Computed values

S at the Σ5 symmetric tilt grain boundary on the (210) plane with [001] tilt axis in fcc Cu (energetically preferred interstitial position, 0.86 nm² of boundary area per solute atom) was studied in DFT-r2SCAN (remark: this method missed its lab check), where its segregation energy relative to a substitutional site in bulk Cu (negative = favorable segregation) equals -0.80 eV.